Simulation summary

| Formula | Case | Functional | Remark | Result |
|---|---|---|---|---|
| corundum (Al2O3) | technetium atom occupying an aluminum lattice site, total spin moment of 1 μB in the +3 charge state and 2 μB in the +2 charge state | r2SCAN meta-GGA | one charge would lose its carrier to a band; this method missed its lab check | transition level above valence band (+3/+2) -0.15 eV; transition level below conduction band (+3/+2) 7.30 eV |
| β-Ga2O3 (010) surface without adsorbates | Al atom (in CH3AlCl; bonded to C and Cl, and to 2 O of the surface) of reacted AlMe2Cl (split into CH3AlCl (on Ga and O) and CH3 (on Ga)), θ = 0.73 nm⁻² | r2SCAN on r2SCAN+rVV10 geometries | the surface is metastable, as it has a lower form; other products may be lower | Bader charge of Al (ground state) 2.38 e; Bader charge of Al (with the core hole, counting its charge) 2.62 e; adsorbate's gain of Bader electrons with the core hole (which overstates the charge transfer) 0.29 |